Computed values

Crystal & System & Method & Remark & Excess energy over a mechanical mixture of 0.125 perovskite CaTiO$_3$ and 0.875 perovskite CaZrO$_3$ [meV per formula unit] \\
\hline
perovskite-type CaTiO$_3$ in which zirconium replaces 7 of the titanium atoms in 8 formula units & one quasi-random cell, stress-free & r²SCAN+rVV10 & not checked against measurements & 41.0 \\